reaction Ru(cyclo[C(CH2)CHCHCHCH])(MeCp)* → Ru(MeCp)* + cyclo[C(CH2)CHCHCHCH]* on Ru(0001)
functional: harmonic transition-state theory on r²SCAN+rVV10//rev-vdW-DF2
remark: the same calculation in rev-vdW-DF2 missed its lab check on barriers; an adsorbate's ring lies on the surface, and has nearly left its metal
log10 of the forward rate constant in s⁻¹ (200 °C): 12.6
log10 of the forward rate constant in s⁻¹ (300 °C): 12.7
log10 of the forward rate constant in s⁻¹ (400 °C): 12.8

CH₃CHCHC* → CH₂CHCHC* + H* on Rh(100)
functional: harmonic transition-state theory on optB88-vdW//rev-vdW-DF2
remark: the same calculation in rev-vdW-DF2 missed its lab check on barriers
log10 of the forward rate constant in s⁻¹ (200 °C): 6.9
log10 of the forward rate constant in s⁻¹ (300 °C): 7.8
log10 of the forward rate constant in s⁻¹ (400 °C): 8.5
log10 of the backward rate constant in s⁻¹ (300 °C, per site at unit coverages): 6.6